| Compound | Symmetry | System | Theory | γ_surf [J/m²] |
|---|---|---|---|---|
| BaGa₂In₂ | I4/mmm | (100) surface, 9.5 Å slab | MACE-MPA-0 (machine-learned potential) | 0.5 |